First-principles data

At the r²SCAN+rVV10 level, Ca7Cd2Se3S6 in P-3m1 shows a density of 3.73 g/cm³, an energy above competing phases of 20 meV/atom and a cohesive energy of 4.54 eV/atom. According to r²SCANh, Mg5Zn21Ga2Se28 in Cm has an energy of formation of -0.9 eV/atom. At the r²SCAN level, Ni6Ir15Pt4Ga2 in C2/m (remark: the magnetic order is undecided) shows a net moment of 0.2 μB/atom. According to r²SCAN, LaCoGa in Pnma has a density of 7.38 g/cm³, an energy above competing phases of 89 meV/atom, a cohesive energy of 4.20 eV/atom and a states at Fermi level of 0.59 per eV per atom. At the r²SCAN, at 0 K, by one route level, gamma-Sr3WO6 shows a spontaneous polarisation of 7.6 μC/cm². At the r²SCAN+rVV10 level, PbBi30TcSe40S8 in P1 (remark: the magnetic order is undecided) shows a largest atomic moment of 1.97 μB and a lead of parallel spins over the best other order of 0.0 meV per magnetic atom. According to r²SCAN+rVV10, PtTlSb(311) surface in F-43m has a surface energy of 0.6 J/m2. According to vdW-DF-cx, the (0001) surface of Hf2NSe2 in R-3m has a surface energy of 0.2 J/m2. At the r²SCAN level, Li5W7Si4N18 in P3m1 shows a volume of 10 Å³/atom. According to r²SCAN, CdGeTeO6 in P312 has a density of 6.30 g/cm³, an energy above competing phases of -41 meV/atom and a cohesive energy of 4.14 eV/atom. According to r²SCAN, Li3Ga4SbTe6 in R3 has a bulk modulus of 34 GPa. According to r²SCAN, O at infinite dilution in Sc2C in Fd-3m has a heat of solution of O on C's site of -6.88 eV, a heat of solution of O on C's site at saturation of -0.02 eV and a change of volume by one atom of O on C's site of -7.0 Å³.